Formula	Space group	Functional	Smaller of the magnetic-ion shares of the valence and conduction band edge states in DMFT, taken as 0 when no gap exists or a wide band sets it [%]	Average long-lived magnetic moment of the Mn atoms from DMFT [μ_B]
ScMnGe	P$\bar{6}$2m	PBEsol+DMFT at 600 K with a fixed double counting	0.0	3.1